Calculated properties

Compound & Space group & Theory & Result \\
\hline
cubic EuRu4Sb12 & No. 204 & r²SCAN & Eu-projected spin moment magnitude from a calculation with spin-orbit coupling 6.83 μ_B; total spin magnetic moment with spin-orbit coupling 6.35 μB per formula unit \\
rhombohedral Pt3Cu4 & No. 146 & r²SCAN & ε2^inter(3 eV) 12; ε2^inter(5 eV) 5.4 \\